Relaxed structures from a DFT study of an ordered monolayer of the carboxylic acid C13H26O2 (R-COOH → RCOO* + H*, R = dodecyl, H* on a surface anion) on bare rutile GeO2(110)

They can include metastable forms, forms that only their symmetry keeps from distorting, and reference structures, such as a clean host or a free molecule. Many lattices were held, and may come from another functional. Learned potentials proposed many of the starting structures, and made any amorphous part.

A slab (26 C, 24 Ge, 52 H and 52 O atoms), relaxed in rev-vdW-DF2 with the first 36 atoms held:
154
Lattice="-8.2938 1.6804 0 1.3176 -6.7217 0 0 0 48" pbc="T T F"
O -0.506 -4.201 1
O -6.474 -0.84 1
O -4.149 0.84 1
Ge -1.668 -5.041 2.066
Ge 0.657 -3.361 2.066
Ge -5.311 0 2.066
O -5.138 -5.138 2.163
O -2.813 -3.458 2.163
O -6.492 -3.265 2.162
O -0.488 -1.777 2.163
O -4.167 -1.585 2.162
O -1.841 0.096 2.162
Ge -4.652 -3.361 2.459
Ge -2.327 -1.681 2.459
Ge -0.002 0 2.459
O -0.506 -4.202 3.44
O -6.474 -0.841 3.44
O -4.149 0.84 3.44
O -4.653 -3.361 4.256
O -2.328 -1.681 4.256
O -0.002 0 4.256
Ge -0.506 -4.202 5.282
Ge -6.475 -0.841 5.282
Ge -4.149 0.84 5.282
O -0.955 -6.03 5.391
O -2.383 -4.053 5.39
O -6.923 -2.669 5.391
O -0.058 -2.373 5.39
O -4.598 -0.989 5.391
O -6.026 0.988 5.39
Ge -5.816 -4.201 5.512
Ge -3.49 -2.521 5.512
Ge -1.165 -0.841 5.512
O -4.653 -3.361 6.677
O -2.328 -1.681 6.677
O -0.002 -0.001 6.677
O -0.498 -4.217 7.3
O -6.464 -0.852 7.301
O -4.138 0.824 7.309
O -5.099 -5.184 8.537
Ge -1.663 -5.052 8.519
Ge -7.632 -1.687 8.518
Ge -5.309 -0.004 8.522
O -2.779 -3.506 8.565
Ge -4.648 -3.373 8.634
O -6.515 -3.226 8.585
O -0.456 -1.831 8.55
Ge -2.318 -1.694 8.636
O -4.19 -1.553 8.612
O -1.869 0.124 8.592
Ge -8.286 1.669 8.621
O -2.841 -5.869 9.792
O -0.524 -4.201 9.767
O -6.473 -0.817 9.77
O -4.606 -3.455 10.534
O -8.245 1.628 10.481
O -2.296 -1.715 10.55
O -6.892 -2.694 11.587
O -0.938 -6.036 11.703
Ge -0.464 -4.228 11.68
Ge -3.478 -2.563 11.736
O -0.049 -2.406 11.678
O -4.593 -1.03 11.716
Ge -6.469 -0.878 11.687
Ge -4.121 0.801 11.703
Ge -5.832 -4.255 11.802
Ge -1.093 -0.838 11.78
O -2.342 -4.092 11.881
O -5.974 0.926 11.875
O -4.666 -3.336 12.992
O -2.326 -1.686 13.034
O 0.002 -0.013 12.97
H -2.843 -0.972 13.515
O -0.229 -4.115 13.653
H -4.202 -3.957 13.743
O -6.64 -1.1 13.672
O -3.87 0.451 13.707
C -7.551 -1.817 14.226
C -2.97 -5.68 14.781
O -3.685 -4.647 14.817
H 0.634 -5.846 15.46
H -5.988 -3.628 15.569
H -4.22 -1.633 15.637
C -7.452 -2.025 15.715
H -2.504 -1.196 15.697
C -6.993 -3.469 15.999
H -6.751 -1.29 16.142
C -3.866 0.459 16.112
H -0.158 -3.537 16.152
C -3.481 -1.018 16.183
H -1.711 -5.632 16.47
H -4.699 0.666 16.804
H -0.321 -0.88 17.187
H -3.755 -3.564 17.29
H -6.913 1.259 17.307
H -2.052 -3.128 17.438
C -6.972 -3.806 17.488
C -3.416 -1.459 17.648
C -7.913 1.455 17.742
H 0.326 -5.283 17.933
C -3.056 -2.926 17.863
H -6.263 -3.141 18.019
H -4.4 -1.262 18.12
H -2.694 -0.818 18.193
H 0.011 -2.722 18.896
H -3.469 -5.423 19.037
H -6.573 -0.619 19.055
H -1.752 -5.023 19.181
C -7.922 1.068 19.22
C -3.077 -3.318 19.341
C -7.58 -0.402 19.466
C -2.753 -4.789 19.596
H -0.627 -0.396 19.648
H -5.894 -5.011 19.776
H -4.078 -3.09 19.761
H -2.366 -2.682 19.904
H 0.322 -4.588 20.608
H -4.479 -0.561 20.736
H -6.267 -2.482 20.798
C -7.619 -0.797 20.942
H -2.771 -0.149 20.927
C -2.792 -5.177 21.073
C -7.281 -2.267 21.191
H -0.334 -2.261 21.35
C -3.783 0.073 21.321
H -3.797 -4.95 21.483
H -6.921 -0.156 21.514
H -2.085 -4.541 21.641
H 0.6 -6.454 22.327
H -5.993 -4.349 22.55
H -4.186 -2.437 22.45
C -7.347 -2.663 22.666
H -2.488 -2.001 22.672
C -3.852 -0.325 22.794
C -7.015 -4.132 22.923
C -3.511 -1.793 23.047
H -0.068 -4.126 23.056
H -4.869 -0.115 23.181
H -6.658 -2.023 23.25
H -3.168 0.317 23.381
H -0.449 -1.623 24.074
H -3.883 -4.331 24.188
H -7.043 0.508 24.324
C 1.185 -6.209 24.397
H -2.191 -3.856 24.455
C -3.601 -2.192 24.52
C -8.076 0.726 24.643
H 0.16 -6.005 24.761
C -3.231 -3.654 24.765
H -4.628 -2 24.885
H -6.44 -3.88 24.992
H -2.94 -1.536 25.116
H 0.134 -1.222 25.708
H -3.321 -3.926 25.828

A slab (26 C, 24 Ge, 52 H and 52 O atoms), relaxed in rev-vdW-DF2 with the first 36 atoms held:
154
Lattice="-8.2938 1.6804 0 1.3176 -6.7217 0 0 0 48" pbc="T T F"
O -0.506 -4.201 1
O -6.474 -0.84 1
O -4.149 0.84 1
Ge -1.668 -5.041 2.066
Ge 0.657 -3.361 2.066
Ge -5.311 0 2.066
O -5.138 -5.138 2.163
O -2.813 -3.458 2.163
O -6.492 -3.265 2.162
O -0.488 -1.777 2.163
O -4.167 -1.585 2.162
O -1.841 0.096 2.162
Ge -4.652 -3.361 2.459
Ge -2.327 -1.681 2.459
Ge -0.002 0 2.459
O -0.506 -4.202 3.44
O -6.474 -0.841 3.44
O -4.149 0.84 3.44
O -4.653 -3.361 4.256
O -2.328 -1.681 4.256
O -0.002 0 4.256
Ge -0.506 -4.202 5.282
Ge -6.475 -0.841 5.282
Ge -4.149 0.84 5.282
O -0.955 -6.03 5.391
O -2.383 -4.053 5.39
O -6.923 -2.669 5.391
O -0.058 -2.373 5.39
O -4.598 -0.989 5.391
O -6.026 0.988 5.39
Ge -5.816 -4.201 5.512
Ge -3.49 -2.521 5.512
Ge -1.165 -0.841 5.512
O -4.653 -3.361 6.677
O -2.328 -1.681 6.677
O -0.002 -0.001 6.677
O -0.495 -4.217 7.307
O -6.466 -0.856 7.299
O -4.138 0.829 7.299
Ge -1.665 -5.045 8.521
O -2.774 -3.502 8.537
Ge -7.631 -1.692 8.518
Ge -5.306 -0.005 8.517
O -5.107 -5.191 8.55
Ge -4.643 -3.371 8.622
O -6.52 -3.237 8.592
O -0.454 -1.825 8.566
Ge -2.322 -1.693 8.635
O -4.189 -1.545 8.584
O -1.864 0.128 8.61
Ge -8.287 1.668 8.636
O -2.831 -5.856 9.769
O -0.515 -4.189 9.791
O -6.491 -0.842 9.764
O -4.601 -3.409 10.483
O -2.282 -1.772 10.534
O -8.265 1.649 10.548
O -4.565 -1.011 11.589
O -0.951 -6.069 11.715
Ge -0.477 -4.239 11.705
O -6.907 -2.675 11.704
Ge -6.433 -0.866 11.674
Ge -1.152 -0.88 11.732
Ge -4.144 0.805 11.689
O -6.018 0.958 11.67
Ge -5.743 -4.197 11.779
Ge -3.505 -2.572 11.805
O -2.331 -4.113 11.877
O -0.018 -2.41 11.872
O -4.648 -3.371 12.972
O -2.336 -1.651 12.992
O -8.292 1.677 13.03
H 0.806 -6.013 13.517
O -6.214 -0.756 13.637
O -0.24 -4.599 13.711
H -1.858 -2.257 13.745
O -4.339 0.593 13.676
C -5.26 -0.119 14.221
C -0.668 -4.011 14.783
O -1.303 -2.927 14.82
H -4.492 -2.338 15.333
H -1.071 0.044 15.525
C -5.188 -0.314 15.708
H -3.209 -1.211 15.784
H -6.732 -3.872 15.927
C -4.25 -1.5 16.013
C -0.429 -4.692 16.113
H -6.204 -0.531 16.075
C 0.539 -5.866 16.215
H -4.823 0.608 16.189
H -1.435 -5.017 16.442
H -0.144 -3.896 16.823
H -3.57 -3.928 17.058
H -0.002 -1.638 17.202
C -4.365 -1.965 17.462
H -2.365 -2.767 17.619
C 0.527 -6.4 17.651
H -5.405 -2.29 17.661
C -3.405 -3.108 17.785
H -7.074 1.204 17.755
H -1.818 -0.014 17.893
C -8.113 0.859 17.928
H -4.174 -1.118 18.151
H 0.741 -5.569 18.352
H -2.717 -5.599 18.81
H -7.412 -1.632 18.989
C -3.556 -3.644 19.207
H -1.54 -4.414 19.392
H -4.594 -4 19.36
C 0.045 -1.351 19.356
C -2.579 -4.772 19.536
H -0.994 -1.704 19.515
H -6.237 -0.443 19.564
C -7.278 -0.796 19.704
H -3.413 -2.817 19.93
H -8.105 1.165 20.07
H -3.214 -0.55 20.566
H -6.63 -3.289 20.771
C -2.737 -5.315 20.954
H -0.722 -6.085 21.145
H -3.776 -5.673 21.098
C -7.453 -1.32 21.129
H -0.203 -3.345 21.267
H -5.448 -2.108 21.346
C -3.079 0.279 21.289
C -6.492 -2.452 21.485
H -2.602 -4.488 21.679
H -7.316 -0.485 21.845
H -2.41 -2.217 22.342
H -5.84 -4.94 22.571
C -3.243 -0.255 22.711
C -6.669 -2.97 22.912
H -1.232 -1.031 22.914
H -4.283 -0.608 22.852
H 0.583 -5.001 23.049
H -4.662 -3.748 23.13
C -2.273 -1.382 23.058
C -5.703 -4.096 23.277
H -3.108 0.576 23.432
H -6.537 -2.133 23.624
H -1.595 -3.885 24.128
H -6.305 0.154 24.385
C -2.44 -1.907 24.485
H -3.481 -2.254 24.624
C -5.872 -4.601 24.709
H -0.421 -2.698 24.735
H -6.908 -4.963 24.847
C -1.467 -3.036 24.821
H -3.843 -5.351 24.99
C -6.201 1.013 25.069
H -2.302 -1.071 25.197
H -5.752 -3.753 25.409
H -1.615 -3.413 25.845
H -6.353 0.645 26.095

A slab (24 Ge and 48 O atoms), relaxed in rev-vdW-DF2 with the first 36 atoms held:
72
Lattice="-8.2938 1.6804 0 1.3176 -6.7217 0 0 0 48" pbc="T T F"
O -0.506 -4.201 1
O -6.474 -0.84 1
O -4.149 0.84 1
Ge -1.668 -5.041 2.066
Ge 0.657 -3.361 2.066
Ge -5.311 0 2.066
O -5.138 -5.138 2.163
O -2.813 -3.458 2.163
O -6.492 -3.265 2.162
O -0.488 -1.777 2.163
O -4.167 -1.585 2.162
O -1.841 0.096 2.162
Ge -4.652 -3.361 2.459
Ge -2.327 -1.681 2.459
Ge -0.002 0 2.459
O -0.506 -4.202 3.44
O -6.474 -0.841 3.44
O -4.149 0.84 3.44
O -4.653 -3.361 4.256
O -2.328 -1.681 4.256
O -0.002 0 4.256
Ge -0.506 -4.202 5.282
Ge -6.475 -0.841 5.282
Ge -4.149 0.84 5.282
O -0.955 -6.03 5.391
O -2.383 -4.053 5.39
O -6.923 -2.669 5.391
O -0.058 -2.373 5.39
O -4.598 -0.989 5.391
O -6.026 0.988 5.39
Ge -5.816 -4.201 5.512
Ge -3.49 -2.521 5.512
Ge -1.165 -0.841 5.512
O -4.653 -3.361 6.677
O -2.328 -1.681 6.677
O -0.002 -0.001 6.677
O -2.834 -5.879 7.28
O -0.508 -4.199 7.28
O -6.476 -0.839 7.281
Ge -1.67 -5.04 8.455
Ge 0.656 -3.36 8.455
Ge -5.312 0 8.455
O -5.103 -5.187 8.58
O -2.778 -3.507 8.579
O -6.53 -3.213 8.571
O -0.452 -1.826 8.58
O -4.205 -1.533 8.571
O -1.88 0.147 8.57
Ge 1.314 -6.72 8.694
Ge -4.655 -3.359 8.694
Ge -2.329 -1.678 8.694
O -0.505 -4.203 9.733
O -6.473 -0.843 9.733
O -4.147 0.838 9.732
O 1.309 -6.713 10.56
O -4.658 -3.353 10.561
O -2.334 -1.673 10.561
Ge -2.834 -5.877 11.546
Ge -0.508 -4.197 11.546
Ge -6.476 -0.836 11.546
O -0.993 -5.976 11.868
O -2.351 -4.097 11.851
O -6.961 -2.614 11.866
O -0.025 -2.416 11.852
O -4.636 -0.934 11.868
O -5.994 0.945 11.85
Ge -5.818 -4.196 11.951
Ge -3.492 -2.515 11.952
Ge -1.167 -0.835 11.951
O 1.314 -6.719 13.042
O -4.654 -3.358 13.042
O -2.327 -1.679 13.042

A slab (13 C, 16 Ge, 26 H and 34 O atoms), relaxed in rev-vdW-DF2 with the first 24 atoms held:
89
Lattice="4.6508 3.3609 0 -3.643 5.0413 0 0 0 48" pbc="T T F"
O 0.502 4.201 1
O 2.828 5.882 1
Ge -0.661 3.361 2.066
Ge 1.665 5.041 2.066
O 0.484 1.776 2.162
O 2.809 3.457 2.162
O -1.805 4.944 2.163
O 0.52 6.625 2.163
Ge 2.324 1.68 2.459
Ge 4.649 3.361 2.459
O 0.502 4.2 3.44
O 2.827 5.881 3.44
O 2.323 1.68 4.256
O 4.649 3.361 4.256
Ge 0.501 4.2 5.282
Ge 2.827 5.881 5.282
O 0.053 2.372 5.391
O 2.378 4.053 5.391
O -1.375 4.349 5.39
O 0.95 6.029 5.39
Ge 1.161 0.84 5.512
Ge 3.486 2.52 5.512
O 2.323 1.68 6.677
O 4.649 3.36 6.677
O -1.822 2.527 7.298
O 0.494 4.202 7.304
Ge -0.662 3.363 8.527
Ge 1.664 5.043 8.505
Ge 2.324 1.685 8.617
O 0.448 1.816 8.582
O 2.782 3.504 8.558
O -1.783 4.903 8.593
O 0.553 6.588 8.571
Ge 4.643 3.361 8.652
O 0.521 4.211 9.78
O 2.813 5.868 9.764
O 2.334 1.708 10.481
O 4.616 3.359 10.577
O -1.383 4.349 11.623
Ge 1.195 0.869 11.748
O 0.04 2.368 11.66
Ge -1.816 2.532 11.661
Ge 0.491 4.205 11.701
Ge 3.434 2.499 11.813
O 2.371 4.091 11.845
O 0.976 6.02 11.834
O -1.339 6.694 12.962
O 0.001 0.014 13.069
H -3.165 4.384 13.61
O -1.607 2.758 13.708
O 0.301 4.039 13.659
C -0.563 3.295 14.243
H 1.644 2.232 15.091
C -0.28 2.992 15.698
H 1.717 3.82 15.834
C 1.233 2.831 15.922
H -0.834 2.075 15.96
H -0.696 3.809 16.32
H -0.225 6.349 16.431
C 1.612 2.172 17.245
H 3.659 2.875 17.209
H 1.073 1.209 17.35
C -0.523 6.953 17.312
H 1.717 5.353 17.746
H 1.297 2.794 18.105
H 1.989 6.935 18.489
C 1.441 5.979 18.618
C -0.063 6.253 18.589
H -0.61 5.296 18.703
H 3.693 4.392 19.08
H -0.342 6.865 19.469
H -0.692 2.62 19.807
C 3.411 5.027 19.943
C 1.909 5.3 19.904
H 1.36 4.346 20.035
H -2.631 5.151 20.408
H 1.629 5.928 20.772
H 1.269 1.69 21.158
C 3.872 4.358 21.238
C 0.726 0.731 21.279
H 3.326 3.403 21.37
H -0.635 4.204 21.73
H -1.064 1.631 22.1
H -0.38 5.779 22.512
C -0.941 4.832 22.583
C -2.448 5.088 22.563
H 1.661 7.491 22.683
H 0.91 0.667 23.432
H -0.625 4.323 23.507

A slab (13 C, 16 Ge, 26 H and 34 O atoms), relaxed in rev-vdW-DF2 with the first 24 atoms held:
89
Lattice="-5.9684 3.3609 0 -4.6508 -3.3609 0 0 0 48" pbc="T T F"
O -6.474 -0.84 1
O -4.149 0.84 1
Ge -5.311 0 2.066
Ge -2.986 1.681 2.066
O -4.167 -1.585 2.162
O -8.781 -0.097 2.163
O -1.841 0.096 2.162
O -6.456 1.584 2.163
Ge -2.327 -1.681 2.459
Ge -0.002 0 2.459
O -6.474 -0.841 3.44
O -4.149 0.84 3.44
O -2.328 -1.681 4.256
O -0.002 0 4.256
Ge -6.475 -0.841 5.282
Ge -4.149 0.84 5.282
O -4.598 -0.989 5.391
O -8.351 -0.693 5.39
O -2.272 0.692 5.391
O -6.026 0.988 5.39
Ge -3.49 -2.521 5.512
Ge -1.165 -0.841 5.512
O -2.328 -1.681 6.677
O -0.002 -0.001 6.677
O -6.476 -0.841 7.301
O -4.138 0.828 7.3
Ge -5.308 -0.003 8.508
Ge -2.985 1.675 8.523
O -4.198 -1.554 8.586
O -8.753 -0.149 8.567
O -1.864 0.139 8.586
O -6.419 1.545 8.564
Ge -8.291 1.674 8.618
Ge -5.966 3.354 8.655
O -6.468 -0.822 9.769
O -4.162 0.829 9.772
O -8.275 1.655 10.481
O -5.95 3.336 10.578
O -2.259 0.679 11.62
Ge -6.482 -0.851 11.67
O -8.348 -0.708 11.684
Ge -4.122 0.823 11.689
O -4.616 -0.984 11.807
Ge -9.407 0.861 11.782
O -5.987 0.96 11.845
Ge -7.156 2.476 11.785
O -2.324 -1.677 12.967
O -10.608 0.001 13.07
H -5.11 -2.665 13.589
O -6.617 -1.134 13.665
O -3.925 1.013 13.697
C -7.641 -1.675 14.248
H -7.596 0.657 15.095
C -7.708 -1.423 15.731
C -7.895 0.095 15.995
H -8.969 0.308 16.145
H -6.744 -1.749 16.159
H -3.859 1.328 16.175
H -6.801 2.575 16.344
H -6.023 0.298 17.046
C -7.078 0.608 17.18
C -7.136 2.131 17.305
H -2.219 -0.908 17.439
H -4.672 -2.065 17.6
H -7.418 0.139 18.124
H -5.232 2.358 18.311
C -6.282 2.685 18.446
C -5.01 -2.512 18.558
H -6.06 -2.187 18.691
H -3.854 0.021 18.875
H -6.615 2.239 19.404
H -9.079 1.081 19.571
C -4.161 -1.957 19.702
C -4.212 -0.433 19.82
H -5.265 -0.108 19.928
H -7.707 -1.279 20.147
H -4.497 -2.409 20.656
H -2.34 -0.228 20.887
C -3.388 0.114 20.987
C -3.413 1.639 21.099
H -4.457 1.984 21.22
H -6.87 0.805 21.424
H -3.76 -0.326 21.934
H -6.173 -1.535 22.129
C -7.215 -1.185 22.252
C -7.238 0.34 22.354
H -8.261 0.712 22.524
H -7.572 -1.625 23.201
H -6.606 0.703 23.181

A slab (16 Ge and 32 O atoms), relaxed in rev-vdW-DF2 with the first 24 atoms held:
48
Lattice="-5.9684 3.3609 0 -4.6508 -3.3609 0 0 0 48" pbc="T T F"
O -6.474 -0.84 1
O -4.149 0.84 1
Ge -5.311 0 2.066
Ge -2.986 1.68 2.066
O -4.167 -1.584 2.162
O -8.781 -0.097 2.163
O -1.841 0.096 2.162
O -6.456 1.584 2.163
Ge -2.327 -1.681 2.459
Ge -0.002 0 2.459
O -6.474 -0.841 3.44
O -4.149 0.84 3.44
O -2.328 -1.681 4.256
O -0.002 0 4.256
Ge -6.475 -0.841 5.282
Ge -4.149 0.84 5.282
O -4.598 -0.989 5.391
O -8.352 -0.692 5.39
O -2.272 0.692 5.391
O -6.026 0.988 5.39
Ge -3.49 -2.521 5.512
Ge -1.165 -0.841 5.512
O -2.328 -1.681 6.677
O -0.002 -0.001 6.677
O -6.474 -0.841 7.28
O -4.149 0.839 7.28
Ge -5.311 -0.001 8.456
Ge -2.986 1.679 8.456
O -4.203 -1.534 8.577
O -8.745 -0.148 8.576
O -1.878 0.146 8.577
O -6.42 1.532 8.576
Ge -2.327 -1.681 8.696
Ge -0.002 -0.001 8.696
O -6.474 -0.841 9.734
O -4.149 0.84 9.734
O -8.295 1.679 10.563
O -5.969 3.359 10.563
Ge -6.473 -0.841 11.549
Ge -4.147 0.839 11.549
O -4.631 -0.941 11.861
O -8.314 -0.742 11.861
O -2.305 0.74 11.862
O -5.989 0.938 11.862
Ge -9.456 0.839 11.954
Ge -7.131 2.52 11.955
O -8.293 1.679 13.045
O -5.968 3.36 13.045

A slab (13 C, 16 Ge, 26 H and 34 O atoms), relaxed in rev-vdW-DF2 with the first 24 atoms held:
89
Lattice="4.6508 3.3609 0 -3.643 5.0413 0 0 0 48" pbc="T T F"
O 0.502 4.201 1
O 2.828 5.882 1
Ge -0.661 3.361 2.066
Ge 1.665 5.041 2.066
O 0.484 1.776 2.162
O 2.809 3.457 2.162
O -1.805 4.944 2.163
O 0.52 6.625 2.163
Ge 2.324 1.68 2.459
Ge 4.649 3.361 2.459
O 0.502 4.2 3.44
O 2.827 5.881 3.44
O 2.323 1.68 4.256
O 4.649 3.361 4.256
Ge 0.501 4.2 5.282
Ge 2.827 5.881 5.282
O 0.053 2.372 5.391
O 2.378 4.053 5.391
O -1.375 4.349 5.39
O 0.95 6.029 5.39
Ge 1.161 0.84 5.512
Ge 3.486 2.52 5.512
O 2.323 1.68 6.677
O 4.649 3.36 6.677
O 0.51 4.197 7.303
O 2.828 5.871 7.296
Ge -0.66 3.358 8.503
Ge 1.666 5.037 8.524
O 0.452 1.812 8.577
O 2.786 3.496 8.596
O -1.779 4.896 8.552
O 0.557 6.584 8.576
Ge -1.319 6.713 8.62
Ge -3.639 5.038 8.655
O -1.813 2.536 9.76
O 0.478 4.198 9.777
O -1.314 6.675 10.484
O -3.604 5.031 10.578
O 2.386 4.04 11.599
Ge 0.512 4.195 11.698
Ge 2.827 5.857 11.652
O 0.975 6.027 11.685
O 0.036 2.375 11.811
Ge -2.423 5.896 11.816
Ge -0.184 7.524 11.756
O -1.365 4.299 11.86
O 2.348 1.701 12.97
O 1.01 8.391 13.07
H -0.471 0.673 13.6
O 0.719 4.321 13.657
O 2.677 5.535 13.694
C 1.704 4.894 14.242
H -1.773 4.151 15.571
C 1.716 4.731 15.741
H 1.877 3.647 15.912
H 0.687 4.93 16.081
H -0.898 1.974 16.179
C -2.142 3.715 16.518
C 2.727 5.557 16.526
H 1.425 7.303 16.566
H -0.964 6.27 16.844
H 2.673 5.209 17.572
C -1.435 4.341 17.722
H 1.193 1.215 17.802
H -0.391 3.968 17.755
C -1.413 5.866 17.774
H 3.591 3.25 18.194
H -1.906 3.958 18.649
H 0.389 5.959 18.967
C -0.639 6.375 18.992
C 3.082 2.854 19.093
H 2.056 3.273 19.075
H -0.317 1.917 19.51
H -1.104 5.969 19.911
C 3.808 3.356 20.343
C -0.797 1.521 20.426
H 2.817 5.275 20.419
H 1.198 7.995 20.354
H 0.454 3.958 20.728
H 3.313 2.948 21.246
C -0.063 2.074 21.647
H -1.061 3.989 21.634
H 0.972 1.68 21.667
C -0.023 3.604 21.661
H -0.548 1.708 22.572
H 0.732 5.291 22.829
H 1.75 3.834 22.912
C 0.707 4.19 22.867
H 0.217 3.898 23.81
